* SnGe3Si10 (R3m), neutral Si vacancy (site 4 of 10), 42-atom cell: DFT (r2SCAN) mean outward relaxation of the nearest neighbours around the defect -0.491 Å, largest atomic shift in the host crystal 2.070 Å
* Ni8Si (I4/mmm), neutral Ni vacancy (next to 11 Ni and 1 Si), 27-atom cell: DFT (r2SCAN) mean outward relaxation of the nearest neighbours around the defect -0.022 Å, largest atomic shift in the host crystal 0.051 Å
* Ta2W2Se7Te (Pm), neutral W vacancy (next to 4 Se and 2 Te), 24-atom cell: r2SCAN+rVV10 mean outward relaxation of the nearest neighbours around the defect 0.043 Å, largest atomic shift in the host crystal 0.344 Å
* Ta2W5Mo (Pbam), neutral W vacancy (site 1 of 3), 32-atom cell: DFT (r2SCAN) mean outward relaxation of the nearest neighbours around the defect -0.038 Å, largest atomic shift in the host crystal 0.067 Å
* TaNbNi (Fmmm), neutral Ni vacancy, 36-atom cell: DFT (r2SCAN) mean outward relaxation of the nearest neighbours around the defect -0.035 Å, largest atomic shift in the host crystal 0.077 Å
* Mg3CdZn2S6 (Cm), neutral Zn-on-Mg antisite (site 3 of 3), 36-atom cell: DFT (r2SCAN) mean outward relaxation of the nearest neighbours around the defect -0.082 Å, largest atomic shift in the host crystal 0.085 Å
* Sc2Pt2Ga3Al (Cm), neutral Sc-on-Pt antisite (next to 1 Al, 5 Ga and 3 Sc), 32-atom cell: DFT (r2SCAN) mean outward relaxation of the nearest neighbours around the defect 0.103 Å, largest atomic shift in the host crystal 0.343 Å
* Rb2PdCl3I (Amm2), neutral Rb vacancy, 28-atom cell: DFT (r2SCAN) mean outward relaxation of the nearest neighbours around the defect 0.101 Å, largest atomic shift in the host crystal 0.458 Å
* La8IrPt5 (I-4), neutral Pt-on-La antisite (next to 3 Pt), 28-atom cell: DFT (r2SCAN) mean outward relaxation of the nearest neighbours around the defect -0.729 Å, largest atomic shift in the host crystal 0.818 Å
* RuFeIr4 (Pmmm), neutral Ru vacancy, 36-atom cell: DFT (r2SCAN) mean outward relaxation of the nearest neighbours around the defect -0.024 Å, largest atomic shift in the host crystal 0.054 Å
* TaMoSe3Te (Pmm2), neutral Te vacancy, 24-atom cell: r2SCAN+rVV10 (remark: doubtful: the cells may differ in a second way, such as a distortion that only some of them made, so their differences needn't come from the stated change) mean outward relaxation of the nearest neighbours around the defect 0.104 Å, largest atomic shift in the host crystal 0.185 Å
* NbWSe3Te (P3m1), neutral Te vacancy (site 2 of 2), 48-atom cell: r2SCAN+rVV10 mean outward relaxation of the nearest neighbours around the defect -0.224 Å, largest atomic shift in the host crystal 0.269 Å
* PtPd6Au2 (C2/m), neutral Au vacancy, 36-atom cell: DFT (r2SCAN) mean outward relaxation of the nearest neighbours around the defect -0.055 Å, largest atomic shift in the host crystal 0.109 Å
* Hf3ZrRu4 (Pmmm), neutral Hf vacancy (site 2 of 2), 32-atom cell: DFT (r2SCAN) mean outward relaxation of the nearest neighbours around the defect 0.068 Å, largest atomic shift in the host crystal 0.148 Å
* SnPbS2 (Pmmm), neutral Sn-on-Pb antisite (site 1 of 2), 24-atom cell: DFT (r2SCAN) mean outward relaxation of the nearest neighbours around the defect -0.043 Å, largest atomic shift in the host crystal 0.046 Å
* YSc5InN7 (Cm), neutral Y-on-Sc antisite (site 3 of 5), 28-atom cell: DFT (r2SCAN) mean outward relaxation of the nearest neighbours around the defect 0.072 Å, largest atomic shift in the host crystal 0.097 Å
* Li2Ba2PSb (P-6m2), neutral Sb vacancy, 24-atom cell: DFT (r2SCAN) mean outward relaxation of the nearest neighbours around the defect -0.079 Å, largest atomic shift in the host crystal 0.079 Å
* Sc4In3AlN8 (Pm), neutral Al-on-In antisite (site 1 of 3), 32-atom cell: DFT (r2SCAN) mean outward relaxation of the nearest neighbours around the defect -0.124 Å, largest atomic shift in the host crystal 0.172 Å
* Zn8S5Te3 (Cm), neutral Te vacancy (site 2 of 3), 32-atom cell: hybrid DFT (HSE06) mean outward relaxation of the nearest neighbours around the defect -0.296 Å, largest atomic shift in the host crystal 0.738 Å
* Sc3Ni4Ge4 (Immm), neutral Sc vacancy (6-fold site), 33-atom cell: DFT (r2SCAN) mean outward relaxation of the nearest neighbours around the defect -0.113 Å, largest atomic shift in the host crystal 0.174 Å
* Ba8Sb5Te (I-4), neutral Ba vacancy (site 1 of 2), 28-atom cell: DFT (r2SCAN) mean outward relaxation of the nearest neighbours around the defect -0.015 Å, largest atomic shift in the host crystal 0.519 Å
* Rh4Cu2B3 (Amm2), neutral B-on-Rh antisite (site 3 of 4), 36-atom cell: DFT (r2SCAN) mean outward relaxation of the nearest neighbours around the defect -0.128 Å, largest atomic shift in the host crystal 0.603 Å
* Ta2W2S7Te (P1), neutral Ta vacancy (6-fold site), 24-atom cell: r2SCAN+D3(BJ) mean outward relaxation of the nearest neighbours around the defect 0.038 Å, largest atomic shift in the host crystal 0.395 Å
* Be3Zn4Te7 (R3m), neutral Te vacancy (site 5 of 7), 42-atom cell: DFT (r2SCAN) mean outward relaxation of the nearest neighbours around the defect 0.040 Å, largest atomic shift in the host crystal 1.371 Å
* Cu9ZnGa2 (P4/mmm), neutral Cu-on-Ga antisite, 48-atom cell: DFT (r2SCAN) mean outward relaxation of the nearest neighbours around the defect -0.018 Å, largest atomic shift in the host crystal 0.019 Å
* HgZn7S8 (P3m1), neutral Hg-on-Zn antisite (site 4 of 7), 48-atom cell: DFT (r2SCAN) mean outward relaxation of the nearest neighbours around the defect 0.186 Å, largest atomic shift in the host crystal 0.201 Å
* KTiF2Cl2 (P4/mmm), neutral K vacancy, 24-atom cell: DFT (r2SCAN) mean outward relaxation of the nearest neighbours around the defect 0.096 Å, largest atomic shift in the host crystal 0.097 Å
* Pb2CdSnTe4 (R3m), neutral Pb-on-Te antisite (next to 3 Pb and 3 Sn), 32-atom cell: DFT (r2SCAN) mean outward relaxation of the nearest neighbours around the defect -0.053 Å, largest atomic shift in the host crystal 0.084 Å
* PtCuPS2 (Cmc21), neutral P-on-S antisite (next to 2 Cu and 2 Pt), 30-atom cell: DFT (r2SCAN) mean outward relaxation of the nearest neighbours around the defect -0.043 Å, largest atomic shift in the host crystal 0.099 Å
* Mg3ZnSn2O8 (Imm2), neutral Zn-on-Sn antisite, 28-atom cell: DFT (r2SCAN) mean outward relaxation of the nearest neighbours around the defect -0.014 Å, largest atomic shift in the host crystal 0.054 Å
* Li5AlS4 (P2_1/m), neutral Al-on-S antisite (site 2 of 3), 40-atom cell: DFT (r2SCAN) mean outward relaxation of the nearest neighbours around the defect 0.182 Å, largest atomic shift in the host crystal 0.405 Å
* RhCo2Ni3Al6 (Amm2), neutral Rh-on-Co antisite (site 1 of 2), 24-atom cell: DFT (r2SCAN) mean outward relaxation of the nearest neighbours around the defect 0.046 Å, largest atomic shift in the host crystal 0.047 Å